| crystal | space group | case | lab value | theory | remark | result |
|---|---|---|---|---|---|---|
| KSnP | R3m, #160 | - | - | r²SCAN+rVV10 | - | energy separation ΔE to the next valence band 0.72 eV |
| LaPd4As2 | Cmmm | - | - | r²SCAN | - | distance between the nearest palladium and arsenic atoms 2.45 Å; distance between the nearest lanthanum and palladium atoms 3.22 Å |
| ZrTi2Au | Ama2, #40 | - | - | r²SCAN | - | total magnetic moment per atom 0.00 μB per atom |
| Na3Sr2SbO6 | C2/m, #12 | - | - | r²SCAN | - | elastic stiffness C11 168 GPa; elastic stiffness C12 57.2 GPa; elastic stiffness C13 30.1 GPa; elastic stiffness C22 146 GPa; elastic stiffness C23 19.4 GPa; elastic stiffness C33 108 GPa |
| CsCl-type lanthanum monoarsenide | - | - | - | r²SCAN+rVV10 | - | La 5d orbital occupancy per atom 1.9; La 4f orbital occupancy per atom 0.2; occupied La 4f band centre relative to E_F -1.32 eV; As 4s orbital occupancy per atom 1.5; occupied As 4s band centre relative to E_F -9.99 eV; As 4p orbital occupancy per atom 3.8 |
| Hf4CoRu3 | Pmmm | 99Ru Mössbauer spectrum | - | r²SCAN | - | mean IS (vs. metallic Ru) -0.02 mm/s |
| TaVCrRu | P4mm, #99 | - | - | r²SCAN | - | Fermi-level DOS projected onto Ta 5d orbitals (per eV per Ta atom) 0.19; Fermi-level DOS projected onto V 3d orbitals (per eV per V atom) 0.33; Fermi-level DOS projected onto Cr 3d orbitals (per eV per Cr atom) 0.31; Fermi-level DOS projected onto Ru 4d orbitals (per eV per Ru atom) 0.19 |
| Ti6CO2N3 | C2/m, #12 | - | - | r²SCAN | metallic, and in good metals electrons carry most of the heat | Pugh ratio (K/G) 1.62; v_l 9.44 km s⁻¹; transverse wave speed c_T 5.50 km s⁻¹; mean sound velocity v_m 6.10 km s⁻¹; Debye temperature T_D 851 K; κ_L,min 2.5 W/(m·K) |
| Nb4NiRh4 | I4/mmm, #139 | - | - | r²SCAN | - | Im ε_inter at ħω = 0.5 eV 86; Im ε_inter at ħω = 0.75 eV 58; Im ε_inter at ħω = 1 eV 43; Im ε_inter at ħω = 1.25 eV 38; Im ε_inter at ħω = 1.5 eV 38; Im ε_inter at ħω = 2 eV 36 |
| Sc4Rh2Ag | R-3m, #166 | - | - | r²SCAN | - | elastic stiffness C11 144 GPa; elastic stiffness C12 84.5 GPa; elastic stiffness C13 85.9 GPa; elastic stiffness C33 141 GPa; elastic stiffness C44 45.7 GPa; elastic stiffness C14 15.0 GPa |
| TiIr4Zn2In | P4/mmm | - | - | r²SCAN | - | calculated band gap in the presence of spin-orbit coupling 0.00 eV |
| suredaite (PbSnS3) | - | - | band gap = 1.05 eV (orthorhombic) | HSE06 | - | calculated band-gap energy 1.60 eV |
| La6IrIn2 | P-62m, #189 | - | - | r²SCAN | - | ρλ product along the least favorable axis 43.4 ×10⁻¹⁶ Ω m²; spin polarization of the current 29 % |
| BaSn | Cmcm, #63 | - | - | r²SCAN | - | elastic stiffness C11 58.0 GPa; elastic stiffness C12 20.2 GPa; elastic stiffness C13 19.0 GPa; elastic stiffness C22 51.6 GPa; elastic stiffness C23 15.0 GPa; elastic stiffness C33 57.4 GPa |
| Pd4CuInP | P4/mmm | - | - | r²SCAN | - | Im ε_inter at ħω = 3 eV 10; Im ε_inter at ħω = 5 eV 6.3 |
| Nb3Mn8Si | P3m1, #156 | - | - | r²SCAN | - | average net Bader charge per Nb atom 0.77 e; average net Bader charge per Mn atom -0.22 e; average net Bader charge per Si atom -0.58 e |